r²SCAN predicts that Co3Pd3Pt2 (space group Cmmm) has a n(Co 3d) per atom summed over filled states of 7.6, a mean energy of the filled cobalt 3d states measured from the Fermi level of -2.80 eV, a n(Pd 4d) per atom summed over filled states of 9.3, a mean energy of the filled palladium 4d states measured from the Fermi level of -3.16 eV, a n(Pt 5d) per atom summed over filled states of 9.0 and a mean energy of the filled platinum 5d states measured from the Fermi level of -3.49 eV. r²SCAN+rVV10 predicts that AuLaSrTe2S (space group Cmcm) has an a-axis hole effective mass of 0.47 m_0, a b-axis hole mass mh,b of 0.65 m_0 and an effective hole mass along the crystallographic c axis of 1.5 m_0. r²SCAN gives strontium orthoborate (space group C2/m) a minimum B–O interatomic distance of 1.37 Å and a minimum Sr–O interatomic distance of 2.44 Å. r²SCAN shifted to the HSE06 gap gives SnHgMgS4 (space group Imma) a refractive index extrapolated to infinite wavelength of 2.65, an optical permittivity ε_opt of 7.01, an optical constant n at 589 nm of 2.83, a birefringence Δn at long wavelengths of 0.103, a double refraction for 589 nm light of 0.166 and a direct optical absorption onset E_onset at 1 μm⁻¹ of 1.51 eV. r²SCAN+rVV10 predicts that C6H6CdN8O4 (space group C2/c) has an elastic stiffness C46 of -1.8 GPa. r²SCAN gives La2MgNi2 (space group Immm) an average La Bader charge of 1.04 e, an average Mg Bader charge of 1.05 e and an average Ni Bader charge of -1.56 e. r²SCAN gives Rh2TlLi3O6 (space group C2/m) a V/N of 10.3 Å³/atom. r²SCAN gives GaPtTi6 (space group Pm-3) a magnetization of 0.060 T and a spin polarisation at the Fermi level of 3 %. r²SCAN+U predicts that KNiAsO4·H2O (space group Pmn2_1) has an electron effective mass along [001] of 0.44 m_0, a me* along a of 0.47 m_0 and an effective mass of electrons along the crystallographic b axis of 0.55 m_0. r²SCAN gives SrThNb2O8 (space group I-4) a magnitude of the Th quadrupole coupling constant of 969 MHz and a maximum thorium nuclear quadrupole resonance (NQR) frequency of 291 MHz. r²SCAN gives FrBiS2O8 (space group R-3) an energy separation between the two highest valence bands of 0.34 eV. r²SCAN gives YLaLi2Se4 (space group P2/m) a minimum Li–Se interatomic distance of 2.84 Å, a minimum Y–Se interatomic distance of 2.87 Å and a minimum La–Se interatomic distance of 2.98 Å. r²SCAN gives Al4Cu9La (space group I4/mcm) a spectral reflectance R(λ) at 450 nm of 58 %, a spectral reflectance R(λ) at 550 nm of 57 %, a spectral reflectance R(λ) at 633 nm of 60 % and a spectral reflectance R(λ) at 650 nm of 60 %. r²SCAN+rVV10 shifted to the HSE06 gap predicts that Li3CmI6 (space group C2) has a direct optical absorption onset E_onset at 1 μm⁻¹ of 4.18 eV, a calculated absorption onset relative to the band gap of 0.30 eV, a direct optical absorption onset E_onset at 10 μm⁻¹ of 4.94 eV, a linear absorption coefficient (direct transitions, 589 nm) of 0.00 per μm and an ideal solar cell efficiency for a 0.5 μm thick absorber with direct absorption only of 0.0 %. r²SCAN+rVV10 gives Sr7Sb3O2 (space group I4/mmm) a density of states at the Fermi level with spin-orbit coupling of 0.29 per eV per atom. r²SCAN+rVV10 shifted to the HSE06 gap gives Na4Cd3(CO3)4(OH)2 (space group P2_1/c) a direct optical absorption onset E_onset at 1 μm⁻¹ of 5.72 eV, a calculated absorption onset relative to the band gap of 0.91 eV, a direct optical absorption onset E_onset at 10 μm⁻¹ of 6.64 eV, a linear absorption coefficient (direct transitions, 589 nm) of 0.00 per μm and an ideal solar cell efficiency for a 0.5 μm thick absorber with direct absorption only of 0.0 %. r²SCAN predicts that RhCo2Hf3 (space group Cmmm) has a magnetization of 0.31 T and a spin polarisation at the Fermi level of 54 %. r²SCAN gives Pd3Ta2Se8 (space group Pbam) an energy separation between the two highest valence bands of 0.00 eV. r²SCAN predicts that SnZr2Sb2 (space group P4/mbm) has a lightness (L*) of 75, a CIELAB red-green coordinate a* of 3, a CIELAB b* of -2 and a CIELAB chroma of 4. r²SCAN gives Zn5Sc4Ca (space group P4/mmm) an average Ca Bader charge of 1.28 e, an average Sc Bader charge of 1.44 e and an average Zn Bader charge of -1.41 e. r²SCAN gives Al2Ni6Tm3 (space group Im-3m) a n(Tm 5d) per atom summed over filled states of 2.2, a mean energy of the filled thulium 5d states measured from the Fermi level of -2.52 eV, a n(Ni 3d) per atom summed over filled states of 8.9, a mean energy of the filled nickel 3d states measured from the Fermi level of -2.08 eV, a n(Al 3p) per atom summed over filled states of 2.4 and a mean energy of the filled aluminum 3p states measured from the Fermi level of -3.30 eV. r²SCAN gives V (space group P63/mmc) an abs. cross section per particle volume (small sphere in water, 400–700 nm) of 9.2 μm²/μm³ and an abs. cross section per particle volume (small sphere in water, 700–1350 nm) of 2.4 μm²/μm³. r²SCAN predicts that Sn4RuLa2 (space group Amm2) has an elastic stiffness C11 of 114 GPa, an elastic stiffness C12 of 42.2 GPa, an elastic stiffness C13 of 53.0 GPa, an elastic stiffness C22 of 120 GPa, an elastic stiffness C23 of 54.3 GPa and an elastic stiffness C33 of 88.7 GPa. r²SCAN + SOC gives Pd2Ni (space group Pnma) an orbital moment μL of Ni for b-axis magnetisation of 0.075 μ_B and a mL(Ni) with spins along the c direction of 0.069 μ_B. r²SCAN gives InAu5Ca4 (space group P4/mmm) a minimum Au–In interatomic distance of 3.01 Å and a minimum Ca–Au interatomic distance of 3.09 Å. r²SCAN gives SrLa2Ag2 (space group Cmcm) an orbital-resolved DOS at EF for Sr 4d (eV⁻¹ per Sr atom) of 0.69, an orbital-resolved DOS at EF for La 5d (eV⁻¹ per La atom) of 1.35, an orbital-resolved DOS at EF for La 4f (eV⁻¹ per La atom) of 0.13 and an orbital-resolved DOS at EF for Ag 4d (eV⁻¹ per Ag atom) of 0.068. r²SCAN+rVV10 predicts that NO2IrF6 (space group Cmmm) has a conduction-band effective mass of 41.00 m_0. r²SCAN+U predicts that Sr2NiCmO6 (space group Fm-3m) has an average Sr Bader charge of 1.64 e, an average Ni Bader charge of 1.44 e, a ⟨q_Bader⟩(Cm) of 2.30 e and an average O Bader charge of -1.17 e. r²SCAN predicts that Cs(O2)4 (space group C2/m) has a formation enthalpy of -0.35 eV atom⁻¹. r²SCAN gives CuPd4Sr2As3 (space group P-4m2) a Drude plasma energy ħΩ_p of 4.00 eV, a Fermi-surface rms average of vF of 4.89 ×10⁵ m/s, a ρλ of 15.9 ×10⁻¹⁶ Ω m², a lowest Drude plasma frequency of 3.08 eV, a maximum plasma frequency of 4.39 eV and an electrical resistivity times electron mean free path (ρ·λ) for transport along the best axis of 13.3 ×10⁻¹⁶ Ω m². r²SCAN gives In3Au4MgBa2 (space group P-4m2) an average Ba Bader charge of 1.32 e, an average Mg Bader charge of 1.44 e, an average Au Bader charge of -1.28 e and an average In Bader charge of 0.35 e. HSE gives MnNbP2O8 (space group P2_1/m) a calculated smallest direct gap of 2.08 eV.